Computed values

Compound  Space group  Functional  Formation energy [eV/atom]
Bi₂Mg₂Yb  No. 164  r²SCAN+rVV10  -0.65
CoFeSi₂  No. 4  r²SCAN  -0.39
ordered Mg₀.₅Zn₀.₅O  No. 122  r²SCAN+rVV10  -2.27
NaAgO  I4/mmm  HSE  -0.79
AlCuPd₄  No. 12  r²SCAN  -0.49
Al₂C₂TiV₃  No. 156  r²SCAN  -0.64
Cr47C48As  P-62m  r²SCAN  0.14
CuPrSe₃Sr  No. 62  r²SCAN+rVV10  -1.78
perovskite CaO₃Rh  -  r²SCAN  -1.89
LaPtSn₂  No. 71  r²SCAN  -0.95
BiCuOSe  P4/nmm  HSE  -0.69
In₂La₄N  No. 139  r²SCAN+rVV10  -0.82
Al₃Ca₃Pt₂  No. 63  r²SCAN  -0.84
As₄CdSn₂Zn  No. 82  r²SCAN+rVV10  -0.21
O₈Sr₃Ti₃  No. 12  r²SCAN  -3.27
CoGe₂O₆Sr  No. 15  HSE  -2.02